[r²SCAN+rVV10] unsupported (111) nanosheet comprising 5 cationic layers of orthorhombic Pca21-ZrO₂, polar c axis, coverage of 3 NH₃ per 46 Å² on each face (remark: not checked against measurements; sensitive to the arrangement of H): vacuum level at the polarization's positive face minus that at its negative face = -1.31 eV, change in ionisation energy from the bare film (from the bulk band edge, mean of both faces) = -2.81 eV
[r²SCAN+rVV10] unsupported (101) nanosheet comprising 8 cationic layers of orthorhombic Pca21-Hf₀.₅Zr₀.₅O₂, bare slab strained biaxially to +1.5%, with c as the polar axis and Hf planes alternating with Zr planes (remark: not checked against measurements; it may have no barrier to the lower form; only metastable): vacuum level at the polarization's positive face minus that at its negative face = -1.64 eV
[LDA on r²SCAN+rVV10 geometries] a free-standing (111) film of 5 cation layers cut from polar orthorhombic (Pca21) HfO2, polar axis c, with 1 HCl taken up on each face per 45 Å² cell (remark: not checked against measurements; sensitive to the arrangement of H): vacuum level at the polarization's positive face minus that at its negative face = -2.12 eV
[r²SCAN+rVV10] freestanding (0001)-oriented film of wurtzite ZnO (P63mc, 4 cation layers thick), 2×2 in-plane supercell, A = 36 Å², 2 OH⁻ added to the positive termination and an equal number of H⁺ to the negative one (remark: not checked against measurements; sensitive to the arrangement of H): vacuum level at the polarization's positive face minus that at its negative face = -0.74 eV
[LDA on r²SCAN+rVV10 geometries] a free-standing (0001) film of 10 cation layers cut from wurtzite (P63mc) GaN, 2×2 cell, with 3 × (OH⁻ added on the positive face and H⁺ added on the negative face) per 35 Å² cell (remark: not checked against measurements; sensitive to the arrangement of H): vacuum level at the polarization's positive face minus that at its negative face = 3.01 eV
[r²SCAN on r²SCAN+rVV10 geometries] freestanding (0001)-oriented film of wurtzite AlN (P63mc, 6 cation layers thick), clean surface (remark: not checked against measurements; unsure, as the film's gap is nearly or fully closed in r2SCAN+rVV10; it may have no barrier to the lower form; only metastable): vacuum level at the polarization's positive face minus that at its negative face = -1.91 eV